HSE gives a nanosheet of Bi2Sb2Se2STe3 (remark: doubtful) an EA of 4.60 eV.